Computed values

Cu8HfSc3 (0 0 1) surface (P4/mmm); DFT (r2SCAN); E_surf: 1.90 J/m^2
In2PbP2 (P63/mmc); r2SCAN+rVV10; ρ_calc: 6.47 g cm⁻³; signed distance to the hull of all other phases (positive above): 117 meV per atom; crystal binding energy relative to isolated atoms: 3.26 eV atom⁻¹; electronic density of states at the Fermi level N(E_F): 0.07 per eV per atom
Sc2ZrWRu4 (R-3m); DFT (LDA); ρ_calc: 10.41 g cm⁻³; signed distance to the hull of all other phases (positive above): 5 meV per atom; electronic density of states at the Fermi level N(E_F): 0.13 per eV per atom
ordered CdTe0.5Se0.5 (Cmmm); hybrid DFT (HSE06); calculated direct gap E_g^dir: 1.52 eV; calculated E_g^SOC: 1.32 eV; ρ_calc: 5.31 g cm⁻³; signed distance to the hull of all other phases (positive above): 44 meV per atom
Cu19Sr2Li9 (P-3m1); r2SCAN+rVV10; V/N: 16.3 A^3/atom
In10MgSe10S6 (Pnnm); r2SCAN+rVV10; V/N: 24.9 A^3/atom
melilite-type ZnBa2Ge2OS6 (2 0 1) surface; DFT (r2SCAN); E_surf: 0.49 J/m^2
ReAg63Al8 (I4/mmm); DFT (r2SCAN); elastic shear modulus: 28 GPa; elastic modulus: 78 GPa
willemite (zinc orthosilicate); hybrid DFT (HSE06); calculated band gap: 4.78 eV; vs measured: band gap 5.4 eV (willemite)
Al2GaTa (1 1 0) surface (I-4m2); DFT (r2SCAN); work function Φ: 4.03 eV
Ca4Lu2O7 (P-1), (12-1) surface; the study of adsorption in HSE06 (starting from r2SCAN's structures); energy of fluorine adsorption with the Heyd–Scuseria–Ernzerhof (HSE06) functional: 0.72 eV
KGe5P7 (P2/m); r2SCAN+rVV10; elastic shear modulus: 19 GPa; elastic modulus: 47 GPa
MnZrGe (1 0 1) surface (Pnma); DFT (r2SCAN); E_surf: 2.01 J/m^2
Li2H4TeO6 (C2/c); r2SCAN+rVV10; elastic shear modulus: 37 GPa; elastic modulus: 90 GPa
Y2MgPo4 (Pnma); r2SCAN+rVV10; V/N: 37.0 A^3/atom
SnHfSe3 (Pnma), hydrogen interstitial; r2SCAN+rVV10, against HSE06's band edges; donor level below the CBM: 0.53 eV; acceptor transition level relative to the valence band maximum: 0.81 eV; deepest defect transition level, from the nearer of the VBM and CBM: 0.53 eV; defect formation energy of interstitial hydrogen in the +1 charge state for E_F at the top of the valence band: 0.86 eV